Calculated properties

[DFT-PBE] ScBN2 (space group P3m1), at 5 GPa: hole effective mass (harmonic mean over directions) = 1.008 m0
[GFN1-xTB (tight binding)] ZrSi5N8 (space group Pm): hole effective mass (harmonic mean over directions) = 2.106 m0
[AM05] Al4As3P (space group P3m1): hole effective mass (harmonic mean over directions) = 0.306 m0
[DFT-PBEsol] SnGe3O8 (space group Immm): hole effective mass (harmonic mean over directions) = 1.314 m0
[DFT (LDA)] 1T-SnSSe, biaxially strained by +0.75% in the (0001) plane (remark: doubtful): hole effective mass (harmonic mean over directions) = 0.597 m0
[DFT-PBEsol] InGa2P3 (space group R3): hole effective mass (harmonic mean over directions) = 0.221 m0
[GLLB-SC] SnGe3Se4 (space group Pm): hole effective mass (harmonic mean over directions) = 0.383 m0
[PBE+D3(BJ)] InGaS2 (space group R3m), biaxially strained by +2% in the (0001) plane: hole effective mass (harmonic mean over directions) = 0.253 m0, strain energy Es = 5.802 meV/atom, ⟨σ∥⟩ (tension positive) = 1.985 GPa
[DFT (LDA)] tetragonal cuprous sulfide: hole effective mass (harmonic mean over directions) = 1.005 m0; vs expt.: Cu2S (α, orthorhombic): hole mass = 1.8 m_e
[DFT-PBEsol] AlBN2 (space group Pmc21) (remark: doubtful): hole effective mass (harmonic mean over directions) = 0.908 m0
[GLLB-SC] PbSnO2 (space group P4mm), +2% strain along [001], no Poisson relaxation: hole effective mass (harmonic mean over directions) = 1.882 m0
[DFT-PBEsol] ScY2AlN4 (space group P-42m): hole effective mass (harmonic mean over directions) = 1.232 m0, Voigt–Reuss–Hill shear modulus = 35.07 GPa, Hill Young's modulus EH = 96.97 GPa, second-order elastic constant C11 = 180.5 GPa, second-order elastic constant C12 = 117.7 GPa
[DFT-PBEsol] K3NaS2O8 (space group P-3m1), at 10 GPa (remark: doubtful): hole effective mass (harmonic mean over directions) = 4.837 m0
[DFT-PBE] HfSiC2 (space group P3m1): hole effective mass (harmonic mean over directions) = 1.079 m0, Voigt–Reuss–Hill shear modulus = 51.27 GPa, Hill Young's modulus EH = 139.6 GPa, second-order elastic constant C11 = 292.6 GPa, second-order elastic constant C12 = 89.82 GPa
[DFT (r2SCAN)] LiNbO3-type lithium metatantalate, +1.5% strain applied along the [11-20] axis (remark: doubtful): hole effective mass (harmonic mean over directions) = 2.152 m0
[DFT-PBEsol] RbTlSnF6 (space group P3m1), cell parameters taken from CsTlSnF6 (remark: doubtful): hole effective mass (harmonic mean over directions) = 3.056 m0